DFT results

formula & space group & functional & volume-normalized absorption cross section of a small nanosphere in water (400–700 nm) [μm²/μm³] & volume-normalized absorption cross section of a small nanosphere in water (700–1350 nm) [μm²/μm³] \\
\hline
P$_2$Re$_4$Th & Cmmm & r2SCAN & 5.1 & 2.3 \\
Ni$_2$PtTe$_6$ & C2/m & r2SCAN+rVV10 & 18 & 4.1 \\
NiZn3 & Pm-3m & r2SCAN & 14 & 6.6 \\
CuNPtSr$_2$ & P4/mmm & r2SCAN & 14 & 3.8 \\
Ga$_3$Pt$_4$Sr$_2$Zn & P$\bar{4}$m2 & r2SCAN & 26 & 5.4 \\
GaNSr$_2$ & Pnma & r2SCAN+rVV10 & 18 & 18 \\
CuInMg$_4$ & C2/c & r2SCAN & 8.4 & 2.2 \\
InMoZr$_2$ & P4/mmm & r2SCAN & 8.4 & 4.6 \\
As$_2$LaY & P4/mmm & r2SCAN+rVV10 & 11 & 4.3 \\
InSbZn & Pnma & r2SCAN+rVV10 & 6.3 & 1.7 \\
Ni$_2$Pt & Cmcm & r2SCAN & 13 & 3.1 \\
CaRh$_4$Zr$_3$ & R$\bar{3}$m & r2SCAN & 16 & 6.8 \\
CaFeSc$_3$ & Pm$\bar{3}$m & r2SCAN & 18 & 6.2 \\
Cr5Al & Cmmm & r2SCAN & 8.7 & 2.6 \\
In$_3$Pt$_2$Y$_3$Zn & P$\bar{6}$2m & r2SCAN & 16 & 4.0 \\
Ta2NiAl3 & R-3m & r2SCAN & 12 & 5.2 \\
Sc2CS & P63/mmc & r2SCAN & 12 & 2.3 \\
Ni$_2$Sn$_3$Y & I4/mmm & r2SCAN & 15 & 7.0 \\
CaGe$_2$LaPd & C2/m & r2SCAN & 16 & 6.0 \\
antiperovskite Mn3CuN & Pm-3m & r2SCAN & 15 & 6.2 \\
Ga$_2$InNi$_5$ & I4/mmm & r2SCAN & 24 & 5.5 \\
CaCuGe$_2$Ir & I$\bar{4}$m2 & r2SCAN & 24 & 6.5 \\
Ba$_8$CuPt$_3$ & R$\bar{3}$m & r2SCAN+rVV10 & 37 & 10 \\
AgAl$_3$Ca$_3$Ge$_2$ & P$\bar{6}$2m & r2SCAN & 13 & 3.7 \\